Simulation summary

Compound & Symmetry & System & Functional & Remark & Result \\
\hline
Zr6Nb3C2N7 & P-6m2 & (10-12) surface & r2SCAN & - & E$_{surf}$ 2.26 J m⁻² \\
Al2TeS5 & C2/m & - & r2SCAN+rVV10 & - & average volume per atom 21.5 Å^3/atom \\
BeHgCu$_2$O$_5$ & P2$_1$/c & - & r2SCAN+rVV10 & - & density ρ 6.47 g/cc; decomposition energy (negative if stable) 75 meV per atom; E$_{coh}$ 4.09 eV atom⁻¹ \\
MoLaO$_3$ & Pnma & - & r2SCAN+U & - & largest altermagnetic splitting between spin-up and spin-down bands 0.16 eV; average altermagnetic (AM) splitting of opposite-spin bands 0.017 eV; energy of the lowest non-altermagnetic order relative to the lowest altermagnetic order 11.0 meV per magnetic atom \\
CrAgAl2 & P4/mmm & - & r2SCAN & - & net magnetization 0.29 Bohr magnetons per atom \\
NiZrWN4 & P2/c & - & r2SCAN & - & average volume per atom 12.2 Å^3/atom \\
Pd$_3$NiSr$_2$ & R$\bar{3}$m & - & r2SCAN & - & density ρ 7.93 g/cc; decomposition energy (negative if stable) 61 meV per atom; E$_{coh}$ 3.90 eV atom⁻¹; density of states at the Fermi energy 0.53 per eV per atom \\
CuSi$_2$N$_3$ (101) surface & Imm2 & - & r2SCAN & may be polar & E$_{surf}$ 2.31 J m⁻² \\
Bi2IrSe5 & P-1 & - & HSE06+D3 & - & calculated band gap E$_g$ 0.83 eV \\
Co$_3$Sc$_2$Si & P6$_3$/mmc & - & PBEsol & - & K$_0$ 171 GPa \\
RuCaO$_4$ & P$\bar{1}$ & - & r2SCAN & - & density ρ 4.45 g/cc; E$_{coh}$ 5.10 eV atom⁻¹ \\
Rh$_2$Mn$_2$S$_5$ & P$\bar{4}$m2 & - & r2SCAN+rVV10 & - & formation energy -0.80 eV atom⁻¹ \\
ZrLa$_2$CaSe$_6$ & C2/m & - & r2SCAN & - & density ρ 5.51 g/cc; decomposition energy (negative if stable) 74 meV per atom; E$_{coh}$ 5.14 eV atom⁻¹ \\
RuFe$_2$MgO$_6$ & R3 & - & r2SCAN & - & density ρ 5.42 g/cc; decomposition energy (negative if stable) 82 meV per atom; E$_{coh}$ 5.17 eV atom⁻¹ \\
TiGaN & P4/nmm & - & r2SCAN & - & average volume per atom 12.7 Å^3/atom \\
CoZn2Sn & P42/mnm & (112) surface, no spin & r2SCAN+rVV10 & perhaps lowered by a distortion & E$_{surf}$ 1.33 J m⁻² \\
Ca$_4$P$_2$Se & I$\bar{4}$2d & - & PET-MAD, harmonic, on a structure that the potential relaxed and DFT didn't & - & lowest Γ-point optical phonon frequency from a machine-learned potential (negative if imaginary) 91 1/cm; highest Γ-point phonon frequency without LO-TO splitting (machine-learning potential) 286 1/cm; lowest phonon frequency at cell-doubling wavevectors from a machine-learning potential (negative if imaginary) 68 1/cm; wavenumber of the largest imaginary mode from a machine-learned force field (written as negative, 0 if absent) 0 1/cm; highest phonon frequency from a machine-learned interatomic potential 336 1/cm; average phonon frequency from a machine-learning interatomic potential 178 1/cm \\
Ti2Co3RhIn2 & P4/nmm & element: Co, hole: whole & r2SCAN, with a whole hole & may be 1 to 2 eV off in a magnet with no gap & first inflection point of the Co K-edge with a full core hole 7716.4 eV; full-core-hole first-peak position in Co 1s XAS 7731.6 eV; position of the most intense feature in the cobalt K-edge spectrum calculated with a full 1s hole 7731.6 eV \\
CoO$_3$CF & P4/nmm & - & r2SCAN+U+rVV10 & - & density ρ 3.19 g/cc; decomposition energy (negative if stable) 183 meV per atom \\
CuAl2-type iron digermanide (112) surface & - & - & r2SCAN & - & E$_{surf}$ 1.17 J m⁻² \\
In2WO3 & Cmcm & no spin & r2SCAN & - & average volume per atom 19.5 Å^3/atom \\
Fe3VO7 & R3m & - & r2SCAN+U & - & density ρ 4.03 g/cc; decomposition energy (negative if stable) 27 meV per atom \\
Nb$_2$TiSrN$_5$ & Immm & - & PET-MAD, harmonic, on a structure that the potential relaxed and DFT didn't & - & lowest Γ-point optical phonon frequency from a machine-learned potential (negative if imaginary) 11 1/cm; highest Γ-point phonon frequency without LO-TO splitting (machine-learning potential) 686 1/cm; lowest phonon frequency at cell-doubling wavevectors from a machine-learning potential (negative if imaginary) -83 1/cm; wavenumber of the largest imaginary mode from a machine-learned force field (written as negative, 0 if absent) -83 1/cm; highest phonon frequency from a machine-learned interatomic potential 723 1/cm \\
Ir$_7$Mn & Fm$\bar{3}$m & - & r2SCAN & - & formation energy -0.14 eV atom⁻¹ \\